First-principles data

According to LAK on r2SCAN geometries, an In atom (bonded to 5 O at 2.12 to 2.31 Å) in underdense amorphous InGaZnO4 of density 4.75 g/cm³ (defect-free, quenched sample 4) (remark: such values missed their lab check, which had only other elements; a learned potential made the glass) has a ¹¹⁵In quadrupole coupling C_Q (eQV_zz/h) of -170 MHz.